Computed values

| Crystal | Functional | ΔE_f [eV/atom] |
|---|---|---|
| M-type hexaferrite BaFe12O19 | PBEsol | -1.42 |